| compound | symmetry | system | functional | remark | net moment [μB/atom] | observed |
|---|---|---|---|---|---|---|
| Ca4Al3CoO10 | C2 | - | r2SCAN | - | 0.11 | - |
| MnTe | P6_3mc | in the unit cell of CdTe | r²SCAN+rVV10 | - | 2.50 | - |
| hexagonal Mn3Ge | P6_3/mmc | under uniaxial strain of -0.75% in the [0001] direction | HSE06 | - | 3.17 | unstrained Mn3Ge (D0_22, I4/mmm): saturation moment per atom = 0.23 μB (298 K, composition Mn3.4Ge) |
| CrSn4 | Im-3m | - | PBEsol+SOC | - | 0.56 | - |
| BaSrCrTaO6 | F-43m | - | PBEsol+U | not the ground state | 0.30 | - |
| Cd2Fe3Si | R-3m | +1.6% (0001) biaxial strain | r2SCAN | - | 1.26 | - |
| L12 MnNi3 | - | - | r²SCAN+SOC | - | 1.38 | saturation moment per atom = 1.02 μB (atomically ordered) |
| CrSnS2 | R-3m | - | AM05 | not the ground state | 0.71 | - |
| MnGaSn | I4mm | - | PBEsol | not the ground state | 0.50 | - |
| CoIr7 | Fm-3m | - | r²SCAN+SOC | - | 0.41 | - |
| LiFeBr4 | Cmmm | - | WC | - | 0.00 | - |
| FeNi2Ag | R-3m | - | HSE06 | - | 1.24 | - |